First-principles data

V_O–H pair near the amorphous Al₂O₃/β-Ga₂O₃(-201) heterointerface, 1.4 Å into the amorphous Al2O3 from interface 1 | TASK (remark: one site in one model; the passivant doesn't stay bonded at the defect; its depth differs with its charge; the same calculation in HSE06 missed its lab check) | transition level above valence band of β-Ga2O3 (+3/+1) 2.23 eV